{"formula": "α-cristobalite SiO2(101) with 4.9 single silanols per nm²", "case": "etch step (*O)3TiF + HF(g) + H2O(g) → (*O)2TiF2···*OH + H2O(g) (HF adding across the Ti-O back bond, with H2O as the proton's relay; Ti in place of the reacting Si atom), 1.63 nm² cell", "xc": "HSE06-D3(BJ)//r²SCAN+rVV10 with a ωB97M-V cluster correction", "remark": "r2SCAN+rVV10 missed its lab check on barriers; a lower adsorbed state, with the proton already passed, may exist", "activation barrier relative to the adsorbed reactants [eV]": 0.26}
{"formula": "H-passivated Si(001)-(2×1) with a single P atom in the closest equivalent top-layer position that has no bond to the reaction site", "case": "reaction H* + H* → H2(g) (recombinative desorption) at neighbouring atoms of two dimers in one row (Si-H and Si-H), no H on P, 2.36 nm² cell", "xc": "ωB97M-V//r²SCAN+rVV10", "remark": "r2SCAN+rVV10 missed its lab check on barriers", "activation energy barrier (Ea) [eV]": 2.85, "Eb,rev referenced to the adsorbed products [eV]": 0.20, "max(Ej − Ei) over all states i and later states j of the reaction path, including the desorbed state [eV]": 2.85}
{"formula": "(2×1)-reconstructed Si(100) carrying one F on every dimer atom", "case": "etch step (*Si)2(*SiF)Si• + CCl4(g) → (*Si)2(*SiF)SiCl + CCl3(g) (the dangling bond taking Cl from CCl4), 1.18 nm² cell", "xc": "r²SCAN+rVV10", "remark": "this method missed its lab check on barriers; no saddle was found; semilocal DFT tends to lower or remove radicals' barriers; the barrier from the intact adsorbed state is unknown", "activation energy from the initial state [eV]": 0.00, "largest cumulative energy rise from any state to a later one on the reaction and desorption pathway [eV]": 0.22}
{"formula": "H-passivated Ge(110)", "case": "reaction SiH4(g) + H* → SiH3* + H2(g) (exchange with a surface group; the molecule's Si atom gives one of its own H atoms to the leaving group, and takes the surface's) at a surface Ge atom, 1.36 nm² cell", "xc": "rev-vdW-DF2//r²SCAN+rVV10", "remark": "not checked against measurements; a lower path may exist", "activation barrier relative to the adsorbed state [eV]": 2.22, "relative energy of the transition state (zero = separated reactants) [eV]": 2.09, "Eb,rev referenced to the adsorbed products [eV]": 2.38, "max(Ej − Ei) over all states i and later states j of the reaction path, including the desorbed state [eV]": 2.22}
{"formula": "bare (100) face of TiN", "case": "reaction SiMe2(tBu)(NMe2) → C8H20NSi* + H* (by C-H scission, on the surface's metal atoms; SiMe2(tBu)(NMe2) = (tert-butyl)(dimethylamino)dimethylsilane), 1.16 nm² cell", "xc": "r²SCAN+rVV10", "remark": "this method missed its lab check on barriers", "activation energy from the adsorbed state [eV]": 1.83, "ΔETS (vs. separated reactants) [eV]": 0.74}
{"formula": "otherwise H-terminated 4H-SiC(000-1) with bilayer steps", "case": "reaction C2H2(g) → C2H2* (addition to dangling bonds; one C atom bonds to each site) at an atom of a step's edge and a top atom bonded to it (bare Si and bare C), 2.62 nm² cell", "xc": "ωB97M-V//r²SCAN+rVV10", "remark": "r2SCAN+rVV10 missed its lab check on barriers", "activation barrier relative to the adsorbed state [eV]": 0.27, "relative energy of the transition state (zero = separated reactants) [eV]": -0.17, "reverse activation barrier Ea(rev) [eV]": 2.64, "overall energy barrier (largest rise from any state to a later one) [eV]": 0.27}
{"formula": "Si(001)-(2×1):H surface with SB steps of the nonrebonded type, bare only at the reaction site", "case": "reaction CH3* + H* → CH4(g) (recombinative desorption) at two neighbouring atoms of a step's edge (Ge-CH3 and Ge-H), 4.73 nm² cell", "xc": "HSE06-D3(BJ)//r²SCAN+rVV10 with a CCSD(T) cluster correction", "remark": "r2SCAN+rVV10 missed its lab check on barriers; a spin crossing wasn't calculated; a state with two lone dangling bonds may have a lower, spin-polarized form", "activation energy barrier (Ea) [eV]": 2.82}
{"formula": "α-Al2O3(0001), hydroxylated, 15.3 bridging OH groups/nm²", "case": "reaction O-H* + SiH2I2 → O-SiH2I* + HI (first ligand exchange), 1.37 nm² cell", "xc": "RPBE//r²SCAN+rVV10", "remark": "r2SCAN+rVV10 missed its lab check on barriers; the saddle covers only part of the step", "activation barrier relative to an intermediate [eV]": 0.23, "relative energy of the transition state (zero = separated reactants) [eV]": 0.57, "max(Ej − Ei) over all states i and later states j of the reaction path, including the desorbed state [eV]": 0.71}
{"formula": "hydroxylated monoclinic HfO2(001), with 7.6 bridging OH per nm²", "case": "reaction O-H* + ZnEt2 → O-ZnEt* + C2H6 (first ligand exchange), 1.06 nm² cell", "xc": "RPBE//r²SCAN+rVV10", "remark": "r2SCAN+rVV10 missed its lab check on barriers", "activation barrier relative to the adsorbed state [eV]": 0.43, "relative energy of the transition state (zero = separated reactants) [eV]": 0.97, "Eb,rev referenced to the adsorbed products [eV]": 1.97, "max(Ej − Ei) over all states i and later states j of the reaction path, including the desorbed state [eV]": 0.97}
{"formula": "clean Ru(0001)", "case": "reaction C6H13S* + H2O → HexSH + OH* at a full inhibitor layer of hexanethiol (bound by HexSH → C6H13S* + ½ H2; 5.7 per nm²), 1.57 nm² cell", "xc": "r²SCAN+rVV10", "remark": "this method missed its lab check on layers' densities and losses; a higher saddle may lie on the way", "activation energy from the adsorbed state [eV]": 1.41, "ΔETS (vs. separated reactants) [eV]": 1.04}
{"formula": "hydroxylated cubic bixbyite In2O3(111) with 3.4 bridging OH groups per nm²", "case": "reaction O-H* + HfCl4 → O-HfCl3* + HCl (first ligand exchange), 1.78 nm² cell", "xc": "RPBE//r²SCAN+rVV10", "remark": "r2SCAN+rVV10 missed its lab check on barriers; the saddle may be that of another motion", "activation barrier relative to the adsorbed state [eV]": 1.14, "relative energy of the transition state (zero = separated reactants) [eV]": 0.60}
{"formula": "clean W(110)", "case": "reaction SiMe3(NEt2) → SiMe3* + NEt2* (SiMe3(NEt2) = (diethylamino)trimethylsilane), 1.13 nm² cell", "xc": "rev-vdW-DF2//r²SCAN+rVV10", "remark": "r2SCAN+rVV10 missed its lab check on barriers", "activation energy from the adsorbed state [eV]": 0.74, "ΔETS (vs. separated reactants) [eV]": -0.17}
{"formula": "a-TiO2 (4.1 OH/nm²)", "case": "reaction Mo(CO)6 → Mo(CO)5* + CO, 1.46 nm² cell", "xc": "rev-vdW-DF2//r²SCAN+rVV10", "remark": "r2SCAN+rVV10 missed its lab check on barriers; one patch of a glass that a learned potential made", "activation energy from the adsorbed state [eV]": 1.29, "ΔETS (vs. separated reactants) [eV]": 0.76}
{"formula": "AlN(10-10) surface with one NH2 bonded to each topmost Al atom and one H to each topmost N atom", "case": "reaction N-AlMeCl* + NH2 → N-AlCl(CH2)* + NH3 (hydrogen abstraction by a radical; following N-H* + AlMe2Cl → N-AlMeCl* + CH4; the grafted Al is bonded to one N and one NH2 of the surface), 0.93 nm² cell", "xc": "r²SCAN+rVV10", "remark": "not checked against measurements", "energy barrier relative to the adsorbed reactants [eV]": 0.14, "transition state energy ETS referenced to the non-interacting reactants [eV]": -0.09, "reverse activation barrier Ea,r with respect to the adsorbed products [eV]": 0.66, "overall barrier Eb (biggest climb from any state to a downstream state, up to and including desorption) [eV]": 0.28}
{"formula": "clean 2×1-reconstructed Si(001) surface with one Sb impurity just beneath the reaction site", "case": "reaction PH3(g) → PH2* + H* (dissociative adsorption) at the two atoms of one dimer (bare Si and bare Si), 2.36 nm² cell", "xc": "HSE06-D3(BJ)//r²SCAN+rVV10", "remark": "r2SCAN+rVV10 missed its lab check on barriers; its electronic state is in doubt", "activation barrier relative to the adsorbed state [eV]": 0.88, "relative energy of the transition state (zero = separated reactants) [eV]": -0.61, "reverse activation barrier Ea(rev) [eV]": 1.68}
{"formula": "(010) surface of fluorinated β-Ga2O3, 11.6 F atoms/nm²", "case": "ligand transfer F* + HCOOH → HCOO* + HF, which hands HCOO to a top Ga atom (originally bonded to 3 F and 2 O), 1.37 nm² cell", "xc": "r²SCAN+rVV10", "remark": "this method missed its lab check on barriers; a lower path may exist; the barrier may be largely the molecule's release from another site; the saddle may be that of another motion; the surface is metastable, as it has a lower form", "activation barrier relative to the adsorbed state [eV]": 1.11, "apparent activation barrier relative to the separated reactants [eV]": -0.57, "reverse barrier height referenced to the adsorbed products [eV]": 1.11}
{"formula": "biaxially strained GaN(10-10) (−3.0% in plane, otherwise clean)", "case": "reaction NH3(g) + CH3* → NH2* + CH4(g) (exchange with a surface group; the molecule's H atom bonds to the surface group's C atom, and the rest of the molecule stays on the surface) at a surface Ga atom, a neighbouring N bears H, 1.24 nm² cell", "xc": "rev-vdW-DF2//r²SCAN+rVV10", "remark": "not checked against measurements", "activation barrier relative to the adsorbed state [eV]": 1.56, "relative energy of the transition state (zero = separated reactants) [eV]": -0.04, "Eb,rev referenced to the adsorbed products [eV]": 0.93}
{"formula": "Cl-terminated Si(001)-(2×1) under +1.5% in-plane strain", "case": "reaction Sn (second layer) + Si (top layer) → Sn (top layer) + Si (second layer) (direct exchange between the top two layers; the two bonded atoms swap places directly, with no adatom or vacancy to help), 2.44 nm² cell", "xc": "RPBE//r²SCAN+rVV10", "remark": "not checked against measurements", "activation energy barrier (Ea) [eV]": 3.06, "reverse activation barrier Ea(rev) [eV]": 3.08}
{"formula": "β-Si3N4(0001) surface with 6.0 NH2 groups and 6.0 NH groups per nm²", "case": "etch step (*N)2(*NH)GeF + HF(g) + H2O(g) → (*N)2GeF2···*NH2 + H2O(g) (HF adding across the Ge-N back bond (to *NH), with H2O as the proton's relay; Ge in place of the reacting Si atom), 1.50 nm² cell", "xc": "r²SCAN+rVV10", "remark": "this method missed its lab check on barriers", "activation barrier relative to the adsorbed reactants [eV]": 1.01, "transition state energy ETS referenced to the free reactants [eV]": -0.24, "reverse activation barrier with respect to the adsorbed final state [eV]": 0.64, "max(E_later − E_earlier) over all pairs of states on the reaction pathway, desorption included [eV]": 1.07}
{"formula": "Si2N2O (amorphous)", "case": "reaction Si-O + HBr → Si-Br + H-O of one molecule with one Si-O bond, at the bond with the lowest transition state found", "xc": "r²SCAN on r²SCAN+rVV10 geometries", "remark": "barely checked against measurements; a learned potential made the glass; probably about 0.2 eV too low, to judge by coupled cluster on molecules; the attacked bond doesn't fully break", "Ea (from the molecule's lowest state next to the bond) [eV]": 0.23}
{"formula": "MgO (100) surface, no adsorbates", "case": "ligand transfer O* + Hacac → O-H* + acac*, which hands acac to a top Mg atom (originally bonded to 5 O), 1.41 nm² cell", "xc": "r²SCAN+rVV10", "remark": "not checked against measurements; no saddle was found; the barrier from the intact adsorbed state is unknown", "activation energy from the initial state [eV]": 0.00}